First-principles data

r²SCAN on PBEsol geometries predicts that O atoms randomly occupying interstitial sites in cubic Al₃Sc (scandium trialuminide) (#221) (c = 5.8/100 per lattice site) has a Fermi-level DOS per atom of 0.32 states/(eV atom).

PBEsol on rescaled r²SCAN geometries gives a freestanding 1.15 nm (111) film of cubic Al (aluminium) (#225) (5 atomic layers thick, top surface covered by an ordered fluorine overlayer at 7.3 atoms nm⁻²) a density of states at the Fermi energy per conductor atom of 0.444 states/(eV atom).